Within rev-vdW-DF2, *CH₃C(C)CHC(C)CH → *CH₃C(C)CHC(C)C + *H over Ru(0001) (remark: not checked against measurements) is found to have a reaction energy for separately adsorbed reactants and products of -0.01 eV.

the reaction MoHCp(CO)3* → MoCp(CO)3* + H* on Mo(110) was studied in RPBE//rev-vdW-DF2 (remark: this method puts whole depositions too far uphill), where its reaction energy for separately adsorbed reactants and products equals -1.14 eV.